r²SCAN+SOC predicts that a phosphorus-for-germanium substitution (P_Ge) in GeSi12C (#160) (1/4 substitution) has an electronic density of states near the Fermi level (within about 0.4 eV) of 0.109 states/eV per atom.